crystal & symmetry & case & functional & remark & result \\
\hline
decomposition of SiH$_{4}$* to SiH$_{3}$* + H* over Ni/Si-terminated NiSi(111) in the presence of coadsorbed CO (8.6 nm⁻²) & - & cell cross-section 1.16 nm^2 & harmonic transition-state theory on optB88-vdW//rev-vdW-DF2 & the same calculation in rev-vdW-DF2 missed its lab check on clean surfaces' barriers; the surface itself rearranges; the layer rearranges into a higher form than its reference, and a lower one may exist; the barrier may be too low, as DFT didn't follow the whole path & log10 of the forward rate constant in s⁻¹ (200 °C) -2.7; log10 of the forward rate constant in s⁻¹ (300 °C) -0.3; log10 of the forward rate constant in s⁻¹ (400 °C) 1.4; log10 of the backward rate constant in s⁻¹ (300 °C, per site at unit coverages) -2.3; log10 of the reaction probability per collision from the gas (300 °C, if the layer doesn't block it) -11.6 \\
4H-carborundum & - & carbon-on-silicon antisite defect paired with interstitial carbon, 4H polytype, charge +1, spin 1/2, on the quasi-cubic site of Si, about Cs symmetry, nucleus: Si with 4 C at 1.87 to 1.89 Å, 2.75 Å from the atom with the most spin, mean of 2 alike & DD-PBE0 on HSE06 geometries & the isotropic part lacks core polarization & isotropic ²⁹Si hyperfine coupling a -57.3 MHz; axial ²⁹Si hyperfine coupling b (A∥ = a + 2b) -4.91 MHz \\
single Nb atom adsorbed on clean RuAl(110) & - & - & transition-state theory on r2SCAN+rVV10 with rev-vdW-DF2's prefactor & this method missed its lab check on barriers; the program warned about an electronic state; the slab's magnetism may be an artefact & rate per path of hopping in the easiest direction (25 °C) 1.1e-11 s⁻¹; rate per path of hopping in the easiest direction (100 °C) 5.8e-07 s⁻¹; rate per path of hopping in the easiest direction (250 °C) 0.14 s⁻¹; rate per path of hopping in the easiest direction (400 °C) 140 s⁻¹ \\
suspended 6-cation-layer-thick TiO$_{2}$ membrane cut parallel to the (101) plane of anatase (I41/amd) & - & (2×1) slab cell, clean, 2 Y-for-Ti substitution and 1 V_O per 39 Å² surface unit cell, dopants at the slab centre & r2SCAN+rVV10 & not checked against measurements & mean change on doping in the bond vectors of cation layer 1 (counted from the surface, mean of both faces) 0.05 Å; mean change on doping in the bond vectors of cation layer 2 (counted from the surface, mean of both faces) 0.19 Å; mean change on doping in the bond vectors of cation layer 3 (counted from the surface, mean of both faces) 0.52 Å \\
Cu$_{3}$Pt & No. 221 & mode I cleavage on (111), L1₂, split between two mixed Cu+Pt planes spaced 2.13 Å apart & r2SCAN+rVV10 on r2SCAN geometries & not checked against measurements & relaxed work of separation (both faces together, in the 1×1 cell) 3.85 J/m²; rigid work of separation (both faces together, unrelaxed) 3.88 J/m²; peak traction (in rigid separation, estimated at r2SCAN's peak opening) 25.8 GPa \\
α-Al$_{2}$O$_{3}$(1$\bar{1}$02) (hydroxylated, terminal OH: 4.1 nm⁻², bridging OH: 4.1 nm⁻²) & - & band of the O-H stretch of hydrogen-bonded OH bonded to three Al (the higher in wavenumber of 2 such; one mode per cell) at the reacting site after the step O-H* + HfCl4 → O-HfCl3* + HCl, supercell cross-section 1.2 nm² & r2SCAN+rVV10 & such values missed their lab check in r2SCAN+rVV10; the product may have lower forms & harmonic wavenumber 2768 cm-1; harmonic wavenumber with D in place of H 2024 cm-1 \\
aluminium nitride & No. 186 & ordered alloy with C substituting for 1 of 8 Al atoms, wz-Al$_{7}$CN$_{8}$, charge-neutral, SG Cm, stretched along [0001] under uniaxial stress conditions & r2SCAN & the cell distorts with no load, and only one orientation of that was followed & transverse strain (along [-12-10], at 1% tensile strain) -0.2 %; transverse strain (along [-12-10], at 2.5% tensile strain) -0.5 %; transverse strain (along [-12-10], at 5% tensile strain) -0.9 %; transverse strain (along [-12-10], at 7.5% tensile strain) -1.3 %; transverse strain (along [-12-10], at 10% tensile strain) -1.7 %; transverse strain (along [-12-10], at 12.5% tensile strain) -1.9 % \\
antiparallel bilayer of H-WTe2 on HfS2 in AbC BaB stacking & - & anion positions in capital letters, lowest plane first, strained to remove the lattice mismatch & HSE06-D3(BJ) on r2SCAN+rVV10 geometries & not checked against measurements; rough, as the gap is nearly or fully closed; sensitive to the layer spacing, which this method didn't relax & energy relative to AbC AcA stacking 45.14 meV per unit cell \\
gas-phase oxidative addition Rh(EtCp) + GeH4 → RhH(EtCp)(GeH3) & - & - & ωB97X-D3(BJ) & a species has a lower isomer & reaction entropy at 298 K and 1 bar -162.9 J/(mol K); zero-point contribution to the reaction enthalpy 8.1 kJ/mol \\
nickel & No. 225 & freestanding 1.2 nm (111) film, 6 atomic layers thick, [10$\bar{1}$] transport at 300 K, states projected onto atom-centered spheres & PBEsol & - & share of the ballistic conductance (layer 1 from the top) 17.8 %; share of the ballistic conductance (layer 2 from the top) 16.6 %; share of the ballistic conductance (layer 3 from the top) 15.6 % \\
As vacancy near the interface of pseudomorphic In$_{0.5}$Ga$_{0.5}$As on InP(001) & - & 3.7 Å into In$_{0.5}$Ga$_{0.5}$As from interface no. 1, site having 2 Ga and 2 In atoms as bonding partners & r2SCAN & one site in one model; one charge is only metastable; the same calculation in HSE06 missed its lab check & transition level above valence band of In0.5Ga0.5As (+3/+1) -0.48 eV; transition level above valence band of In0.5Ga0.5As (+1/0) 0.52 eV \\
Zr substitution for Hf at the (110) twin boundary in m-HfO$_{2}$ & - & defect charge 0, 1 atom per 1.15 nm² of GB plane & PBEsol & not checked against measurements & segregation energy from a substitutional site in bulk HfO2 (negative if bound) (most stable site) -0.03 eV \\